We ran DD-r2SCAN on the nitrogen–tin complex (N_C–Sn_C) in C (carbon) in Fd-3m, no. 227 (lowest-energy configuration for each charge state) and found that its algebraically smallest eigenvalue of P_ij, the elastic dipole tensor, in the 0 charge state (positive if the crystal expands) is 39.2 eV, its intermediate principal elastic dipole component, charge 0 (sign convention: positive = expansive) is 48.2 eV and its P_1 in the 0 charge state (elastic dipole principal values ordered P_1 ≥ P_2 ≥ P_3, positive for dilatation of the crystal) is 70.6 eV. We ran HSE06 at r2SCAN's lattice on B on Ga's site next to Mn on Ga's site in wurtzite GaN in P63mc (charge +2, Cs symmetry, local vibrational mode: the 3rd highest of 8 found about its light atoms, mostly of atoms other than the defect's B) and found that its harmonic frequency is 807 cm^-1. When N replacing O near the interface of an amorphous HfO2 layer on amorphous In3GaZn2O8 (site in the amorphous In3GaZn2O8 film, 2.6 Å off interface 1, bonds to 3 indium and 1 zinc) is calculated with HISS (remark: one site in one model; includes a wider rearrangement of the stack; not converged with the cell's size; its depth differs with its charge; the same calculation in HSE06 missed its lab check), the effective U for charge state +4 is 0.46 eV, the effective U for charge state +3 is -0.01 eV and the effective U for charge state +2 is -0.65 eV. We ran ωB97M-V with measured sublimation enthalpies and rev-vdW-DF2's formation energy of the solid on the reaction Cu(P(CH3)3)(acac)(g) + 2 Al(CH3)3(g) → CuAl(s) + Al(acac)(CH3)2(g) + P(CH3)3(g) + 4 CH3(g) (acac: acetylacetonate) (remark: this method missed its lab check) and found that its Δ_rH(298 K) is 4.22 eV.